First-principles data

Q: What does PBEsol on HSE06 geometries give for a Fe_Ga-F_N pair in α-gallium nitride (charge +2, spin 5/2, about Cs symmetry, nucleus: Ga with 4 N at 1.93 to 1.97 Å, 3.1 Å from the atom with the most spin, mean of 2 alike) (remark: the isotropic part lacks core polarization)?
A: The isotropic ⁶⁹Ga hyperfine coupling a is 6.94 MHz and the axial ⁶⁹Ga hyperfine coupling b (A∥ = a + 2b) is 1.55 MHz.

Task: estimate the PBEsol on HSE06 geometries result for a S_O-Li_Ga pair in beta-gallium oxide (space group C2/m) (charge +1, spin 1/2, on the Ga site with 4 O at a mean 1.84 Å and the O site with 3 Ga at a mean 1.91 Å, about C1 symmetry, nucleus: Ga with 5 O at 1.93 to 2.07 Å and 1 S at 2.38 Å, 2.38 Å from the atom with the most spin) (remark: this charge is never the stable one; the isotropic part lacks core polarization).
Answer: isotropic ⁶⁹Ga hyperfine coupling a -51.4 MHz and axial ⁶⁹Ga hyperfine coupling b (A∥ = a + 2b) -0.87 MHz